According to r2SCAN-D4//PBE0-D3(BJ), the gas-phase reaction LaCp3(NHMe2) → LaCp3 + HNMe2 (remark: not checked against measurements) has a bond dissociation energy at 298 K (as an enthalpy) of 79.7 kJ mol⁻¹.
At the r2SCAN-D4//PBE0-D3(BJ) level, the gas-phase reaction WCl5(NEtMe) → WCl5 + NEtMe (remark: not checked against measurements; spin-orbit coupling is treated only roughly) shows a bond dissociation energy at 298 K (as an enthalpy) of 210.5 kJ mol⁻¹.
According to ωB97M-V//PBE0-D3(BJ), the gas-phase reaction Hf(SiH3)(NMe2)3 → Hf(SiH3)(NMe2)2 + NMe2 (remark: not checked against measurements) has a bond dissociation energy at 298 K (as an enthalpy) of 423.3 kJ mol⁻¹, a Gibbs free energy change of the reaction at 298 K and 1 bar of 359 kJ mol⁻¹, a Gibbs free energy change of the reaction at 500 K and 1 bar of 316 kJ mol⁻¹ and a Gibbs free energy change of the reaction at 700 K and 1 bar of 273 kJ mol⁻¹.
At the CCSD(T)//PBE0-D3(BJ) level, the gas-phase reaction Rh(iPr-amd)(chd) → Rh(iPr-amd) + chd (chd: 1,3-cyclohexadiene, iPr-amd: N,N'-diisopropylacetamidinato) (remark: not checked against measurements; a ground state's spin is unsure) shows a bond dissociation energy at 298 K (as an enthalpy) of 338.6 kJ mol⁻¹.
According to ωB97M-V//PBE0-D3(BJ), the gas-phase reaction TaF5(NHMe2) → TaF5 + HNMe2 (remark: not checked against measurements) has a bond dissociation energy at 298 K (as an enthalpy) of 147.6 kJ mol⁻¹, a Gibbs free energy change of the reaction at 298 K and 1 bar of 98 kJ mol⁻¹, a Gibbs free energy change of the reaction at 500 K and 1 bar of 64 kJ mol⁻¹ and a Gibbs free energy change of the reaction at 700 K and 1 bar of 31 kJ mol⁻¹.
At the r2SCAN-D4//PBE0-D3(BJ) level, the gas-phase reaction WCl(NMe2)5 → W(NMe2)5 + Cl (remark: the functionals disagree widely) shows a bond dissociation energy at 298 K (as an enthalpy) of 375.5 kJ mol⁻¹.
According to ωB97M-V//PBE0-D3(BJ), the gas-phase reaction SbCl2(NEt2) → SbCl2 + NEt2 (remark: not checked against measurements) has a bond dissociation energy at 298 K (as an enthalpy) of 228.6 kJ mol⁻¹, a Gibbs free energy change of the reaction at 298 K and 1 bar of 175 kJ mol⁻¹, a Gibbs free energy change of the reaction at 500 K and 1 bar of 137 kJ mol⁻¹ and a Gibbs free energy change of the reaction at 700 K and 1 bar of 100 kJ mol⁻¹.
According to ωB97M-V//PBE0-D3(BJ) in PySCF, the gas-phase reaction Ti(OMe)3(OSiMe3) → Ti(OMe)3 + OSiMe3 (remark: not checked against measurements; unsure, as CCSD(T) disagrees) has a bond dissociation energy at 298 K (as an enthalpy) of 447.7 kJ mol⁻¹.
At the r2SCAN-D4//PBE0-D3(BJ) level, the gas-phase reaction TaCl4(NHiPr) → TaCl4 + NHiPr (remark: not checked against measurements) shows a bond dissociation energy at 298 K (as an enthalpy) of 326.8 kJ mol⁻¹.
At the ωB97M(2)//PBE0-D3(BJ) level, the gas-phase reaction Zr(NMe2)4(AsH3) → Zr(NMe2)4 + AsH3 (remark: not checked against measurements; a ligand is only loosely held) shows a bond dissociation energy at 298 K (as an enthalpy) of 13.0 kJ mol⁻¹.
At the PBE0-D3(BJ) level, the gas-phase reaction TiF(NMe2)3 → TiF(NMe2)2 + NMe2 (remark: not checked against measurements) shows a bond dissociation energy at 298 K (as an enthalpy) of 309.8 kJ mol⁻¹ and a reaction entropy at 298 K and 1 bar of 200 J/(mol K).
According to ωB97M(2)//PBE0-D3(BJ), the gas-phase reaction GeMe3(GeH3) → GeMe3 + GeH3 has a bond dissociation energy at 298 K (as an enthalpy) of 299.8 kJ mol⁻¹.
According to ωB97M(2)//PBE0-D3(BJ), the gas-phase reaction Zr(vinyl)4 → Zr(vinyl)3 + vinyl (remark: not checked against measurements) has a bond dissociation energy at 298 K (as an enthalpy) of 312.1 kJ mol⁻¹.
According to ωB97M(2)//PBE0-D3(BJ), the gas-phase reaction Sc(NMe2)3 → Sc(NMe2)2 + NMe2 (remark: not checked against measurements) has a bond dissociation energy at 298 K (as an enthalpy) of 360.5 kJ mol⁻¹.
According to ωB97M(2)//PBE0-D3(BJ), the gas-phase reaction Ga(NMe2)(OH)2 → Ga(OH)2 + NMe2 (remark: not checked against measurements) has a bond dissociation energy at 298 K (as an enthalpy) of 310.8 kJ mol⁻¹.
At the PBE0-D3(BJ) level, the gas-phase reaction Mn(mmp)2 → Mn(mmp) + mmp (mmp: 1-methoxy-2-methyl-2-propoxo) (remark: not checked against measurements) shows a bond dissociation energy at 298 K (as an enthalpy) of 399.8 kJ mol⁻¹ and a reaction entropy at 298 K and 1 bar of 210 J/(mol K).
At the CCSD(T)//PBE0-D3(BJ) level, the gas-phase reaction RhCl(cod) → Rh(cod) + Cl (cod: 1,5-cyclooctadiene) (remark: not checked against measurements) shows a bond dissociation energy at 298 K (as an enthalpy) of 402.1 kJ mol⁻¹.
At the CCSD(T)//PBE0-D3(BJ) level, the gas-phase reaction Ni(CO)3(PH3) → Ni(CO)2(PH3) + CO (remark: the program warned about an electronic state) shows a bond dissociation energy at 298 K (as an enthalpy) of 130.3 kJ mol⁻¹.
According to PBE0-D3(BJ), the gas-phase reaction GaMe2Br → GaMeBr + Me (remark: not checked against measurements) has a bond dissociation energy at 298 K (as an enthalpy) of 301.0 kJ mol⁻¹ and a reaction entropy at 298 K and 1 bar of 157 J/(mol K).
According to PBE0-D3(BJ), the gas-phase reaction Ir(thd)3 → Ir(thd)2 + thd (thd: 2,2,6,6-tetramethyl-3,5-heptanedionato) (remark: not checked against measurements) has a bond dissociation energy at 298 K (as an enthalpy) of 330.5 kJ mol⁻¹ and a reaction entropy at 298 K and 1 bar of 258 J/(mol K).
At the r2SCAN-D4//PBE0-D3(BJ) level, the gas-phase reaction Ge2H6 → GeH3 + GeH3 shows a bond dissociation energy at 298 K (as an enthalpy) of 275.7 kJ mol⁻¹.
At the PBE0-D3(BJ) level, the gas-phase reaction As(CF3)Cl2 → AsCl2 + CF3 shows a bond dissociation energy at 298 K (as an enthalpy) of 221.8 kJ mol⁻¹ and a reaction entropy at 298 K and 1 bar of 180 J/(mol K).
At the CCSD(T)//PBE0-D3(BJ) level, the gas-phase reaction SnCl4(OH2) → SnCl4 + H2O (remark: not checked against measurements) shows a bond dissociation energy at 298 K (as an enthalpy) of 22.0 kJ mol⁻¹.
At the CCSD(T)//PBE0-D3(BJ) level, the gas-phase reaction ScCp2(NCO) → ScCp2 + NCO (remark: not checked against measurements) shows a bond dissociation energy at 298 K (as an enthalpy) of 503.4 kJ mol⁻¹.